Computed values

crystal  symmetry  case  theory  remark  result
Cu2ZrSeS2  C2/m  -  r²SCAN + SOC  The undoped crystal's own electrons and holes change the coefficient by 10 μV/K or more up to 10¹⁸ per cm³ at 600 K and up to 10¹⁹ at 900 K, and the second set's often at heavier doping and lower temperature too. Those values hang on the gap, and on giving electrons and holes the same relaxation time. r2SCAN usually makes a gap too narrow. HSE06 gives these bands a gap of 1.23 eV  undoped carriers of each sign (300 K) 4.5e+13 per cm³
NaC₂O₃N₂H₃  P2₁/m  -  DFT-r2SCAN  -  rms displacement along one axis at 298 K (Na) 0.139 Å; rms displacement along one axis at 298 K (C) 0.133 Å; rms displacement along one axis at 298 K (O) 0.145 Å; rms displacement along one axis at 298 K (N) 0.129 Å; rms displacement along one axis at 298 K (H) 0.194 Å
Hf4PtGa  P4/mcc  -  DFT-r2SCAN  -  field gradient Vzz (Hf) 12.8 ×10²¹ V/m²; field gradient's asymmetry (Hf) 0.15; quadrupole coupling size (Hf) 1047 MHz; highest NQR line (Hf) 224 MHz; field gradient Vzz (Pt) -14.1 ×10²¹ V/m²; field gradient's asymmetry (Pt) 0.00
Hf(0001)–Ga-terminated 211 MAX-type Ti₂GaC(0001) interface  -  -  r²SCAN+rVV10  this method failed its lab check  contact angle 45 degrees
Hf₂MnIr  P4/mmm  -  DFT-r2SCAN  -  field gradient Vzz (Hf) 3.07 ×10²¹ V/m²; field gradient's asymmetry (Hf) 0.05; quadrupole coupling size (Hf) 250 MHz; highest NQR line (Hf) 53.6 MHz
SrPtRuO₆  P312  -  DFT-r2SCAN  -  spin wave stiffness 191 meV Å²; exchange stiffness 1.2 pJ/m
RbYTe2  P63/mmc  -  r²SCAN + SOC  -  undoped carriers of each sign (600 K) 1e+14 per cm³
LaIrSiH  P4/nmm  -  DFT-r2SCAN  -  field gradient Vzz (Ir) 2.24 ×10²¹ V/m²; field gradient's asymmetry (Ir) 0.00
Nb₃RuIr₂  Cmmm  -  DFT-r2SCAN  -  field gradient Vzz (Ir) 9.24 ×10²¹ V/m²; field gradient's asymmetry (Ir) 0.00
Ni₆GaSi  P4/mmm  -  r²SCAN + SOC  -  magnetic anisotropy constant -0.0072 MJ/m³
hexagonal GeSe  -  -  r²SCAN + SOC  The undoped crystal's own electrons and holes change the coefficient by 10 μV/K or more up to 10¹⁹ per cm³ at 300 K, up to 10²⁰ at 600 K and up to 10²⁰ at 900 K, and the second set's often at heavier doping and lower temperature too. Those values, of which some even have their sign reversed, hang on the gap, and on giving electrons and holes the same relaxation time. r2SCAN usually makes a gap too narrow. HSE06 gives these bands a gap of 0.21 eV  undoped Seebeck coefficient with scattering by density of states (300 K) 47 μV/K
Pd₂NiGa  Fmmm  -  r²SCAN + SOC  -  magnetic anisotropy constant 0.11 MJ/m³; magnetic anisotropy energy 0.038 meV per magnetic atom
berlinite (AlPO₄)  -  at a temperature of 300 K  DFT-r2SCAN  -  lattice thermal conductivity (a) 3.9 W/(m K); lattice thermal conductivity (b) 3.9 W/(m K); lattice thermal conductivity (c) 8.1 W/(m K)
amorphous antimony-selenium (9 at.% Sb and 91 at.% Se)  -  -  DFT-r2SCAN  -  static dielectric constant 9.088
SrMg₅Bi₄  P3̄m1  -  r²SCAN + SOC  The undoped crystal's own electrons and holes change the coefficient by 10 μV/K or more up to 10¹⁹ per cm³ at 300 K, up to 10²⁰ at 600 K and up to 10²⁰ at 900 K, and the second set's often at heavier doping and lower temperature too. Those values, of which some even have their sign reversed, hang on the gap, and on giving electrons and holes the same relaxation time. r2SCAN usually makes a gap too narrow. HSE06 gives these bands no gap  undoped Seebeck coefficient with scattering by density of states (900 K) -7 μV/K
FePd₃Pt₄  C2/m  -  r²SCAN + SOC  -  orbital moments (spins along [1 0 0.87], Fe) 0.067 μB; orbital moments (spins along [−0.04 0 1], Fe) 0.065 μB